Relaxed structures from a DFT study of the C vacancy at the Si core of the Frank partial of vacancy type in SiC (P63mc)

They can include metastable forms and reference structures, such as a clean host or a free molecule. Learned potentials proposed many of the starting structures, and made any amorphous part.

The defect in the perfect supercell (C383Si384, charge +2), relaxed in r2SCAN:
767
Lattice="15.992 -20.1532 0 15.992 20.1532 0 0 0 12.3107" pbc="T T T"
Si 17.877 -17.591 0
C 17.763 -15.742 0
Si 15.993 -15.101 0
C 10.661 -13.227 0
C 15.992 -13.231 0
C 21.323 -13.226 0
Si 14.212 -12.59 0
Si 19.551 -12.591 0
C 8.885 -10.701 0
C 14.216 -10.702 0
C 19.546 -10.702 0
Si 10.66 -10.075 0
Si 15.992 -10.073 0
Si 21.325 -10.075 0
C 10.662 -8.189 0
C 15.992 -8.189 0
C 21.323 -8.189 0
Si 7.108 -7.559 0
Si 12.438 -7.556 0
Si 17.769 -7.556 0
Si 23.1 -7.558 0
C 7.108 -5.663 0
C 12.438 -5.663 0
C 17.769 -5.663 0
C 23.099 -5.663 0
Si 5.333 -5.043 0
Si 10.662 -5.039 0
Si 15.992 -5.038 0
Si 21.322 -5.039 0
Si 26.65 -5.043 0
C 5.331 -3.151 0
C 10.661 -3.151 0
C 15.992 -3.151 0
C 21.323 -3.151 0
C 26.653 -3.15 0
Si 3.561 -2.528 0
Si 8.887 -2.521 0
Si 14.216 -2.519 0
Si 19.545 -2.519 0
Si 24.872 -2.522 0
C 3.555 -0.626 0
C 8.884 -0.625 0
C 14.215 -0.625 0
C 19.546 -0.625 0
C 24.878 -0.625 0
C 30.201 -0.615 0
Si 5.341 -0.005 0
Si 10.664 -0.001 0
Si 15.992 -0.001 0
Si 21.321 -0.001 0
Si 26.648 -0.003 0
C 5.328 1.887 0
C 10.66 1.887 0
C 15.992 1.887 0
C 21.323 1.888 0
C 26.656 1.887 0
Si 7.116 2.521 0
Si 12.44 2.519 0
Si 17.768 2.519 0
Si 23.096 2.52 0
Si 28.414 2.528 0
C 7.106 4.414 0
C 12.438 4.413 0
C 17.769 4.413 0
C 23.1 4.414 0
C 28.427 4.413 0
Si 5.337 5.044 0
Si 10.663 5.038 0
Si 15.992 5.037 0
Si 21.32 5.038 0
Si 26.641 5.043 0
C 10.661 6.926 0
C 15.992 6.926 0
C 21.323 6.926 0
Si 8.887 7.558 0
Si 14.216 7.556 0
Si 19.545 7.556 0
Si 24.872 7.56 0
C 8.885 9.452 0
C 14.215 9.452 0
C 19.546 9.452 0
Si 10.662 10.074 0
Si 15.992 10.072 0
Si 21.322 10.075 0
C 10.661 11.964 0
C 15.992 11.965 0
C 21.323 11.965 0
Si 12.437 12.591 0
Si 17.77 12.589 0
C 12.438 14.49 0
C 17.77 14.49 0
Si 15.992 15.097 0
C 15.992 17.002 0
Si 14.207 17.603 0
Si 15.991 19.969 0
C 15.107 -15.743 1.534
Si 13.308 -15.105 1.537
C 13.329 -13.229 1.538
C 18.656 -13.228 1.538
Si 11.545 -12.592 1.539
Si 16.882 -12.589 1.54
C 11.551 -10.702 1.539
C 16.88 -10.702 1.538
C 22.211 -10.701 1.539
Si 7.995 -10.077 1.539
Si 13.326 -10.074 1.539
Si 18.659 -10.074 1.539
C 7.996 -8.189 1.539
C 13.327 -8.189 1.539
C 18.657 -8.189 1.539
C 23.988 -8.189 1.539
Si 9.773 -7.557 1.539
Si 15.103 -7.556 1.539
Si 20.435 -7.557 1.539
Si 25.764 -7.56 1.539
C 9.773 -5.663 1.539
C 15.104 -5.663 1.539
C 20.434 -5.663 1.539
C 25.765 -5.663 1.539
Si 7.998 -5.041 1.539
Si 13.327 -5.038 1.539
Si 18.657 -5.038 1.539
Si 23.986 -5.041 1.539
C 7.996 -3.151 1.539
C 13.327 -3.151 1.539
C 18.657 -3.151 1.539
C 23.988 -3.151 1.539
C 2.666 -3.149 1.539
C 29.318 -3.149 1.54
Si 6.223 -2.523 1.54
Si 11.551 -2.52 1.539
Si 16.88 -2.519 1.539
Si 22.209 -2.52 1.539
Si 27.535 -2.525 1.539
C 0.891 -0.615 1.544
C 6.218 -0.625 1.539
C 11.549 -0.625 1.539
C 16.881 -0.625 1.539
C 22.212 -0.625 1.539
C 27.544 -0.625 1.538
Si 2.682 -0.013 1.538
Si 8.001 -0.002 1.539
Si 13.328 -0.001 1.539
Si 18.657 -0.001 1.539
Si 23.985 -0.002 1.539
C 2.648 1.88 1.54
C 7.994 1.887 1.539
C 13.326 1.887 1.539
C 18.658 1.888 1.539
C 23.99 1.887 1.539
C 29.327 1.879 1.524
Si 4.461 2.527 1.538
Si 9.777 2.519 1.539
Si 15.104 2.518 1.539
Si 20.433 2.519 1.539
Si 25.758 2.521 1.539
C 4.44 4.413 1.539
C 9.772 4.413 1.539
C 15.103 4.413 1.539
C 20.434 4.413 1.539
C 25.765 4.414 1.539
Si 8 5.04 1.539
Si 13.327 5.037 1.539
Si 18.656 5.037 1.539
Si 23.982 5.039 1.539
C 7.996 6.926 1.539
C 13.327 6.926 1.539
C 18.658 6.926 1.539
C 23.988 6.926 1.539
Si 6.223 7.56 1.54
Si 11.551 7.557 1.539
Si 16.88 7.556 1.539
Si 22.209 7.558 1.539
C 11.55 9.452 1.539
C 16.881 9.452 1.539
C 22.211 9.452 1.539
Si 7.998 10.076 1.539
Si 13.327 10.073 1.539
Si 18.657 10.073 1.539
C 13.326 11.964 1.539
C 18.658 11.964 1.539
Si 15.103 12.589 1.54
Si 20.435 12.592 1.539
C 15.103 14.49 1.54
C 20.434 14.491 1.539
Si 13.324 15.104 1.539
Si 18.66 15.105 1.54
Si 16.885 17.603 1.545
Si 15.051 -17.592 1.629
Si 18.667 -15.105 1.555
Si 29.309 -0.013 1.552
C 16.001 -18.274 3.066
Si 17.777 -17.624 3.089
C 17.771 -15.739 3.08
Si 16.004 -15.105 3.091
C 10.662 -13.227 3.078
C 15.991 -13.228 3.076
C 21.323 -13.227 3.077
Si 14.213 -12.591 3.08
Si 19.55 -12.591 3.08
C 8.885 -10.701 3.078
C 14.215 -10.702 3.078
C 19.545 -10.702 3.077
Si 10.66 -10.075 3.078
Si 15.991 -10.073 3.078
Si 21.325 -10.075 3.078
C 10.662 -8.189 3.078
C 15.992 -8.189 3.078
C 21.323 -8.189 3.078
Si 7.108 -7.559 3.078
Si 12.438 -7.556 3.078
Si 17.769 -7.556 3.078
Si 23.1 -7.558 3.078
C 7.108 -5.663 3.078
C 12.438 -5.663 3.078
C 17.769 -5.663 3.078
C 23.099 -5.663 3.078
Si 5.333 -5.043 3.079
Si 10.662 -5.039 3.078
Si 15.992 -5.038 3.078
Si 21.322 -5.039 3.078
Si 26.651 -5.043 3.078
C 5.331 -3.15 3.078
C 10.661 -3.151 3.078
C 15.992 -3.151 3.078
C 21.323 -3.151 3.078
C 26.654 -3.151 3.078
Si 3.559 -2.525 3.081
Si 8.887 -2.521 3.078
Si 14.215 -2.519 3.078
Si 19.545 -2.519 3.078
Si 24.873 -2.522 3.078
C 3.551 -0.625 3.077
C 8.884 -0.625 3.078
C 14.215 -0.625 3.078
C 19.546 -0.625 3.078
C 24.878 -0.625 3.077
C 30.207 -0.627 3.079
Si 5.336 -0.005 3.078
Si 10.664 -0.001 3.078
Si 15.992 -0.001 3.078
Si 21.321 -0.001 3.078
Si 26.648 -0.005 3.079
C 5.324 1.886 3.077
C 10.66 1.887 3.078
C 15.992 1.888 3.078
C 21.324 1.888 3.078
C 26.658 1.886 3.074
Si 7.113 2.521 3.077
Si 12.44 2.519 3.078
Si 17.769 2.519 3.078
Si 23.097 2.519 3.078
Si 28.421 2.527 3.091
C 7.107 4.413 3.077
C 12.438 4.413 3.078
C 17.769 4.413 3.078
C 23.1 4.413 3.078
C 28.432 4.413 3.077
Si 5.337 5.042 3.081
Si 10.663 5.038 3.078
Si 15.992 5.037 3.078
Si 21.32 5.038 3.078
Si 26.645 5.042 3.078
C 10.661 6.926 3.078
C 15.992 6.926 3.078
C 21.323 6.926 3.078
Si 8.887 7.558 3.078
Si 14.216 7.556 3.078
Si 19.545 7.556 3.078
Si 24.873 7.559 3.078
C 8.884 9.452 3.078
C 14.215 9.452 3.078
C 19.546 9.452 3.078
Si 10.662 10.075 3.078
Si 15.992 10.072 3.078
Si 21.322 10.075 3.078
C 10.661 11.965 3.078
C 15.992 11.964 3.078
C 21.323 11.965 3.078
Si 12.437 12.592 3.078
Si 17.77 12.591 3.078
C 12.438 14.491 3.078
C 17.769 14.49 3.078
Si 15.993 15.104 3.079
C 15.992 17.004 3.079
Si 14.212 17.625 3.082
Si 15.983 20.14 3.091
Si 15.093 -17.625 4.628
C 15.105 -15.74 4.616
Si 13.324 -15.107 4.619
Si 18.666 -15.108 4.623
C 13.327 -13.227 4.617
C 18.657 -13.227 4.617
Si 11.546 -12.592 4.617
Si 16.883 -12.59 4.619
C 11.55 -10.701 4.617
C 16.88 -10.702 4.616
C 22.211 -10.701 4.617
Si 7.995 -10.077 4.617
Si 13.325 -10.074 4.617
Si 18.658 -10.074 4.617
C 7.996 -8.189 4.617
C 13.327 -8.189 4.617
C 18.657 -8.189 4.616
C 23.988 -8.189 4.617
Si 9.773 -7.557 4.617
Si 15.103 -7.556 4.617
Si 20.435 -7.556 4.617
Si 25.765 -7.559 4.617
C 9.773 -5.663 4.617
C 15.104 -5.663 4.617
C 20.434 -5.663 4.617
C 25.765 -5.663 4.617
Si 7.997 -5.041 4.617
Si 13.327 -5.038 4.617
Si 18.657 -5.038 4.617
Si 23.986 -5.041 4.617
C 2.665 -3.15 4.617
C 7.996 -3.151 4.617
C 13.327 -3.151 4.617
C 18.657 -3.151 4.617
C 23.988 -3.151 4.617
C 29.318 -3.151 4.617
Si 6.222 -2.522 4.617
Si 11.551 -2.52 4.617
Si 16.88 -2.519 4.617
Si 22.209 -2.52 4.617
Si 27.538 -2.524 4.617
C 0.888 -0.624 4.616
C 6.217 -0.625 4.617
C 11.549 -0.625 4.617
C 16.881 -0.625 4.617
C 22.212 -0.625 4.616
C 27.542 -0.625 4.617
Si 2.668 -0.003 4.618
Si 7.999 -0.002 4.617
Si 13.328 -0.001 4.617
Si 18.657 -0.001 4.617
Si 23.985 -0.002 4.617
Si 29.312 -0.006 4.621
C 2.664 1.887 4.616
C 7.993 1.887 4.616
C 13.326 1.887 4.617
C 18.658 1.888 4.617
C 23.991 1.887 4.615
C 29.321 1.886 4.615
Si 4.447 2.522 4.619
Si 9.775 2.519 4.616
Si 15.104 2.519 4.617
Si 20.433 2.519 4.617
Si 25.761 2.521 4.618
C 4.443 4.414 4.617
C 9.772 4.413 4.616
C 15.103 4.413 4.617
C 20.435 4.413 4.617
C 25.767 4.413 4.617
Si 8 5.039 4.617
Si 13.327 5.037 4.617
Si 18.656 5.037 4.617
Si 23.984 5.039 4.617
C 7.996 6.926 4.616
C 13.327 6.926 4.617
C 18.658 6.926 4.617
C 23.989 6.926 4.617
Si 6.223 7.56 4.617
Si 11.551 7.557 4.617
Si 16.88 7.556 4.617
Si 22.209 7.557 4.617
C 11.55 9.452 4.617
C 16.881 9.452 4.617
C 22.212 9.452 4.617
Si 7.997 10.076 4.617
Si 13.327 10.073 4.617
Si 18.657 10.073 4.617
C 13.327 11.965 4.617
C 18.658 11.964 4.617
Si 15.103 12.591 4.617
Si 20.435 12.593 4.617
C 15.103 14.491 4.617
C 20.434 14.49 4.617
Si 13.325 15.108 4.617
Si 18.66 15.109 4.618
Si 16.884 17.627 4.62
C 15.996 -18.268 6.155
Si 17.774 -17.63 6.155
C 17.77 -15.739 6.155
Si 15.997 -15.108 6.155
C 10.662 -13.227 6.155
C 15.992 -13.227 6.155
C 21.323 -13.227 6.155
Si 14.214 -12.59 6.155
Si 19.55 -12.591 6.155
C 8.885 -10.701 6.155
C 14.215 -10.701 6.155
C 19.546 -10.701 6.155
Si 10.66 -10.075 6.155
Si 15.991 -10.074 6.155
Si 21.324 -10.075 6.155
C 10.662 -8.189 6.155
C 15.992 -8.189 6.155
C 21.323 -8.189 6.155
Si 7.108 -7.559 6.155
Si 12.438 -7.556 6.155
Si 17.769 -7.556 6.155
Si 23.1 -7.558 6.155
C 7.108 -5.663 6.155
C 12.438 -5.663 6.155
C 17.769 -5.663 6.155
C 23.1 -5.663 6.155
Si 5.333 -5.042 6.155
Si 10.662 -5.039 6.155
Si 15.992 -5.038 6.155
Si 21.322 -5.039 6.155
Si 26.651 -5.043 6.155
C 5.331 -3.15 6.155
C 10.661 -3.151 6.155
C 15.992 -3.151 6.155
C 21.323 -3.151 6.155
C 26.654 -3.151 6.155
Si 3.558 -2.523 6.155
Si 8.887 -2.52 6.155
Si 14.215 -2.519 6.155
Si 19.545 -2.519 6.155
Si 24.873 -2.521 6.155
C 3.552 -0.624 6.155
C 8.883 -0.625 6.155
C 14.215 -0.625 6.155
C 19.547 -0.625 6.155
C 24.877 -0.625 6.155
C 30.207 -0.626 6.155
Si 5.334 -0.002 6.155
Si 10.663 -0.001 6.155
Si 15.992 -0.001 6.155
Si 21.322 -0.001 6.155
Si 26.648 -0.003 6.155
C 5.328 1.887 6.155
C 10.659 1.887 6.155
C 15.992 1.888 6.155
C 21.325 1.887 6.155
C 26.655 1.887 6.155
Si 7.111 2.52 6.155
Si 12.439 2.519 6.155
Si 17.769 2.519 6.155
Si 23.098 2.519 6.155
Si 28.423 2.522 6.155
C 7.108 4.414 6.155
C 12.438 4.413 6.155
C 17.769 4.413 6.155
C 23.101 4.413 6.155
C 28.432 4.413 6.155
Si 5.337 5.041 6.155
Si 10.663 5.038 6.155
Si 15.992 5.037 6.155
Si 21.321 5.037 6.155
Si 26.649 5.041 6.155
C 10.661 6.926 6.155
C 15.992 6.926 6.155
C 21.323 6.926 6.155
Si 8.887 7.558 6.155
Si 14.216 7.556 6.155
Si 19.545 7.556 6.155
Si 24.873 7.559 6.155
C 8.884 9.452 6.155
C 14.215 9.452 6.155
C 19.546 9.452 6.155
Si 10.662 10.075 6.155
Si 15.992 10.073 6.155
Si 21.322 10.075 6.155
C 10.661 11.964 6.155
C 15.992 11.965 6.155
C 21.323 11.964 6.155
Si 12.438 12.592 6.155
Si 17.769 12.592 6.155
C 12.438 14.49 6.155
C 17.769 14.49 6.155
Si 15.993 15.108 6.155
C 15.992 17.003 6.155
Si 14.214 17.628 6.155
Si 15.989 20.146 6.155
Si 15.093 -17.626 7.683
C 15.105 -15.74 7.695
Si 13.324 -15.107 7.692
Si 18.666 -15.108 7.688
C 13.327 -13.227 7.694
C 18.657 -13.227 7.694
Si 11.546 -12.592 7.694
Si 16.883 -12.59 7.692
C 11.55 -10.701 7.694
C 16.88 -10.702 7.695
C 22.211 -10.701 7.694
Si 7.995 -10.077 7.694
Si 13.325 -10.074 7.694
Si 18.658 -10.074 7.694
C 7.996 -8.189 7.694
C 13.327 -8.189 7.694
C 18.657 -8.189 7.694
C 23.988 -8.189 7.694
Si 9.773 -7.557 7.694
Si 15.103 -7.556 7.694
Si 20.435 -7.557 7.694
Si 25.765 -7.559 7.694
C 9.773 -5.663 7.694
C 15.104 -5.663 7.694
C 20.434 -5.663 7.694
C 25.765 -5.663 7.694
Si 7.997 -5.04 7.694
Si 13.327 -5.038 7.694
Si 18.657 -5.038 7.694
Si 23.986 -5.041 7.694
C 2.665 -3.15 7.694
C 7.996 -3.151 7.694
C 13.327 -3.151 7.694
C 18.657 -3.151 7.694
C 23.988 -3.151 7.694
C 29.318 -3.151 7.694
Si 6.222 -2.522 7.694
Si 11.551 -2.52 7.694
Si 16.88 -2.519 7.694
Si 22.209 -2.52 7.694
Si 27.538 -2.524 7.693
C 0.888 -0.624 7.695
C 6.217 -0.625 7.694
C 11.549 -0.625 7.694
C 16.881 -0.625 7.694
C 22.212 -0.625 7.695
C 27.542 -0.625 7.694
Si 2.668 -0.003 7.693
Si 7.999 -0.002 7.694
Si 13.328 -0.001 7.694
Si 18.657 -0.001 7.694
Si 23.985 -0.002 7.694
Si 29.312 -0.006 7.689
C 2.664 1.887 7.695
C 7.993 1.887 7.695
C 13.326 1.887 7.694
C 18.658 1.888 7.694
C 23.991 1.887 7.695
C 29.321 1.886 7.695
Si 4.447 2.522 7.692
Si 9.775 2.519 7.695
Si 15.104 2.519 7.694
Si 20.433 2.519 7.694
Si 25.761 2.521 7.693
C 4.443 4.414 7.694
C 9.772 4.413 7.695
C 15.103 4.413 7.694
C 20.435 4.413 7.694
C 25.767 4.413 7.694
Si 8 5.039 7.694
Si 13.327 5.037 7.694
Si 18.656 5.037 7.694
Si 23.984 5.039 7.694
C 7.996 6.926 7.695
C 13.327 6.926 7.694
C 18.658 6.926 7.694
C 23.989 6.926 7.694
Si 6.223 7.56 7.694
Si 11.551 7.557 7.694
Si 16.88 7.556 7.694
Si 22.209 7.557 7.694
C 11.55 9.452 7.694
C 16.881 9.452 7.694
C 22.212 9.452 7.694
Si 7.997 10.076 7.694
Si 13.327 10.073 7.694
Si 18.657 10.073 7.694
C 13.327 11.965 7.694
C 18.658 11.964 7.694
Si 15.103 12.591 7.694
Si 20.435 12.593 7.694
C 15.103 14.491 7.694
C 20.434 14.49 7.694
Si 13.325 15.108 7.693
Si 18.66 15.109 7.693
Si 16.884 17.627 7.691
C 16.001 -18.273 9.245
Si 17.777 -17.624 9.222
C 17.771 -15.74 9.23
Si 16.004 -15.105 9.22
C 10.662 -13.227 9.233
C 15.991 -13.228 9.235
C 21.323 -13.227 9.233
Si 14.213 -12.591 9.231
Si 19.55 -12.591 9.231
C 8.885 -10.701 9.233
C 14.215 -10.702 9.233
C 19.545 -10.702 9.234
Si 10.66 -10.075 9.233
Si 15.992 -10.073 9.233
Si 21.325 -10.075 9.233
C 10.662 -8.189 9.233
C 15.992 -8.189 9.233
C 21.323 -8.189 9.233
Si 7.108 -7.559 9.233
Si 12.438 -7.556 9.233
Si 17.769 -7.556 9.233
Si 23.1 -7.558 9.233
C 7.108 -5.663 9.233
C 12.438 -5.663 9.233
C 17.769 -5.663 9.233
C 23.099 -5.663 9.233
Si 5.333 -5.043 9.232
Si 10.662 -5.039 9.233
Si 15.992 -5.038 9.233
Si 21.322 -5.039 9.233
Si 26.651 -5.043 9.233
C 5.331 -3.15 9.233
C 10.661 -3.151 9.233
C 15.992 -3.151 9.233
C 21.323 -3.151 9.233
C 26.654 -3.151 9.233
Si 3.559 -2.525 9.229
Si 8.887 -2.521 9.233
Si 14.215 -2.519 9.233
Si 19.545 -2.519 9.233
Si 24.873 -2.522 9.233
C 3.551 -0.625 9.234
C 8.884 -0.625 9.233
C 14.215 -0.625 9.233
C 19.546 -0.625 9.233
C 24.878 -0.625 9.234
C 30.207 -0.626 9.232
Si 5.336 -0.004 9.233
Si 10.664 -0.001 9.233
Si 15.992 -0.001 9.233
Si 21.321 -0.001 9.233
Si 26.649 -0.005 9.231
C 5.324 1.886 9.234
C 10.66 1.887 9.233
C 15.992 1.887 9.233
C 21.324 1.888 9.233
C 26.658 1.886 9.237
Si 7.113 2.521 9.234
Si 12.44 2.519 9.233
Si 17.769 2.519 9.233
Si 23.097 2.519 9.233
Si 28.421 2.527 9.22
C 7.107 4.413 9.234
C 12.438 4.413 9.233
C 17.769 4.413 9.233
C 23.1 4.413 9.233
C 28.432 4.413 9.234
Si 5.337 5.042 9.229
Si 10.663 5.038 9.233
Si 15.992 5.037 9.233
Si 21.32 5.038 9.233
Si 26.646 5.042 9.233
C 10.661 6.926 9.233
C 15.992 6.926 9.233
C 21.323 6.926 9.233
Si 8.887 7.558 9.233
Si 14.216 7.556 9.233
Si 19.545 7.556 9.233
Si 24.873 7.559 9.233
C 8.884 9.452 9.233
C 14.215 9.452 9.233
C 19.546 9.452 9.233
Si 10.662 10.075 9.233
Si 15.992 10.072 9.233
Si 21.322 10.075 9.233
C 10.661 11.965 9.233
C 15.992 11.964 9.233
C 21.323 11.965 9.233
Si 12.437 12.592 9.233
Si 17.77 12.591 9.233
C 12.438 14.491 9.233
C 17.769 14.49 9.233
Si 15.993 15.104 9.232
C 15.992 17.004 9.232
Si 14.212 17.625 9.229
Si 15.983 20.14 9.221
Si 15.051 -17.592 10.682
C 15.107 -15.743 10.777
Si 13.308 -15.105 10.774
Si 18.667 -15.105 10.756
C 13.329 -13.228 10.772
C 18.656 -13.228 10.773
Si 11.544 -12.592 10.771
Si 16.882 -12.589 10.77
C 11.551 -10.702 10.772
C 16.88 -10.702 10.772
C 22.211 -10.701 10.772
Si 7.995 -10.077 10.772
Si 13.325 -10.074 10.771
Si 18.659 -10.074 10.772
C 7.996 -8.189 10.772
C 13.327 -8.189 10.772
C 18.657 -8.189 10.772
C 23.988 -8.189 10.772
Si 9.773 -7.557 10.772
Si 15.103 -7.556 10.772
Si 20.435 -7.557 10.772
Si 25.764 -7.559 10.772
C 9.773 -5.663 10.772
C 15.104 -5.663 10.772
C 20.434 -5.663 10.772
C 25.765 -5.663 10.772
Si 7.998 -5.041 10.772
Si 13.327 -5.038 10.772
Si 18.657 -5.038 10.772
Si 23.986 -5.041 10.772
C 7.996 -3.151 10.772
C 13.327 -3.151 10.772
C 18.657 -3.151 10.772
C 23.988 -3.151 10.772
C 2.666 -3.149 10.772
C 29.318 -3.149 10.771
Si 6.223 -2.523 10.771
Si 11.551 -2.52 10.772
Si 16.88 -2.519 10.772
Si 22.209 -2.52 10.772
Si 27.535 -2.525 10.771
C 0.891 -0.615 10.767
C 6.219 -0.625 10.772
C 11.549 -0.625 10.772
C 16.881 -0.625 10.772
C 22.212 -0.625 10.772
C 27.544 -0.625 10.773
Si 2.682 -0.013 10.773
Si 8.001 -0.002 10.772
Si 13.328 -0.001 10.772
Si 18.657 -0.001 10.772
Si 23.985 -0.002 10.772
Si 29.309 -0.013 10.759
C 2.649 1.879 10.771
C 7.994 1.887 10.772
C 13.326 1.887 10.772
C 18.658 1.888 10.772
C 23.99 1.887 10.772
C 29.327 1.879 10.787
Si 4.462 2.527 10.773
Si 9.777 2.519 10.772
Si 15.104 2.518 10.772
Si 20.433 2.519 10.772
Si 25.758 2.521 10.772
C 4.441 4.413 10.772
C 9.772 4.413 10.772
C 15.103 4.413 10.772
C 20.434 4.413 10.772
C 25.765 4.414 10.772
Si 8 5.04 10.772
Si 13.327 5.037 10.772
Si 18.656 5.037 10.772
Si 23.982 5.039 10.772
C 7.996 6.926 10.772
C 13.327 6.926 10.772
C 18.657 6.926 10.772
C 23.988 6.926 10.772
Si 6.223 7.56 10.771
Si 11.551 7.557 10.772
Si 16.88 7.556 10.772
Si 22.209 7.558 10.772
C 11.55 9.452 10.772
C 16.881 9.452 10.772
C 22.211 9.452 10.772
Si 7.998 10.076 10.772
Si 13.327 10.073 10.772
Si 18.657 10.073 10.772
C 13.326 11.964 10.772
C 18.658 11.964 10.772
Si 15.103 12.589 10.771
Si 20.435 12.592 10.772
C 15.103 14.49 10.771
C 20.434 14.491 10.772
Si 13.324 15.104 10.771
Si 18.66 15.105 10.771
Si 16.885 17.603 10.766
